r2SCAN meta-GGA predicts that cleavage along the (111) plane of Ga₂O₃ in #12 (isostructural with β-Ga2O3, a > c > b, 104° between a and c, split at a 1.16 Å gap between atomic planes, exposing oxygen on each side) (remark: not checked against measurements) has a rigid work of separation (both faces together, unrelaxed) of 4.09 J/m², a peak traction (in rigid separation) of 33.6 GPa, an opening at the peak traction of 0.45 Å and a rigid work of separation per broken bond of 1.76 eV.